DFT results

Formula, Symmetry, Theory, Remark, Mixing energy relative to Sb2S3 and P2S3 in the Pnma structure [meV per atom]
SbPS3, "Pmn21, no. 31", HSE06+D3(BJ), doubtful: it includes the strain energy of another functional's geometry, 48.54